grain-boundary Ar in bcc Mo, S3 (112)[11̄0] symmetric tilt boundary, solute coverage of one atom per 0.73 nm² by DFT (PBEsol) (remark: only its sign in r2SCAN was checked against measurements) => Rice-Wang change in the work of separation per solute atom (negative if embrittling) (solute at its most stable site on either fracture surface) -7.33 eV
Pd at the fcc Cu Σ7(111) twist grain boundary, solute coverage of one atom per 1.16 nm² by r2SCAN meta-GGA (remark: only its sign was checked against measurements) => Rice-Wang change in the work of separation per solute atom (negative if embrittling) (solute at its most stable site on either fracture surface) -0.18 eV, change in the work of separation per area (solute at its most stable site on either fracture surface) -0.02 J/m²